We ran rev-vdW-DF2 on Al(CH2CHCH2)Cl2* → AlCl2* + CH2CHCH2* on Al-terminated NiAl(100) and found that its breaking Al-C bond distance at the TS is 2.62 Å, its TS imaginary mode frequency with a frozen slab (absolute value) is 92 cm⁻¹, its q_ads(TS), net Bader charge is -2.61 e and its zero-point energy correction to the forward activation energy is -0.03 eV. We ran rev-vdW-DF2 on Al(CH3)2Cl* → Al(CH3)Cl* + CH3* over CoAl(110) terminated by Al and Co, CH2CHCH2 precoverage 3.3 nm⁻² (0.91 nm² cell) (remark: the barrier may be too high, as the path starts above the reactants' lowest state; the saddle has no imaginary mode on a rigid slab) and found that its breaking Al-C bond distance at the TS is 3.10 Å, its q_ads(TS), net Bader charge is 0.19 e and its zero-point energy correction to the forward activation energy is 0.02 eV. When the decomposition of AlH(CH3)2* to AlH(CH3)* + CH3* on Cp-covered Al/Sc-terminated Al3Sc(111) at 3.0 Cp/nm² (2.03 nm² cell) is calculated with rev-vdW-DF2 (remark: the surface itself rearranges; may include a further rebuilding of the surface), the breaking Al-C bond distance at the TS is 2.58 Å, the TS imaginary mode frequency with a frozen slab (absolute value) is 133 cm⁻¹, the q_ads(TS), net Bader charge is -1.00 e and the zero-point energy correction to the forward activation energy is 0.00 eV. When the elementary step Al(CH3)2Cl* ⟶ Al(CH3)Cl* + CH3* on Al3Ta(110) (Al termination) precovered with 8.6 CH3/nm² (1.4 nm² cell) is calculated with rev-vdW-DF2 (remark: the layer has a lower arrangement that the search missed; the layer rearranges into a higher form than its reference, and a lower one may exist), the breaking Al-C bond distance at the TS is 2.48 Å, the TS imaginary mode frequency with a frozen slab (absolute value) is 24 cm⁻¹ and the zero-point energy correction to the forward activation energy is 0.06 eV.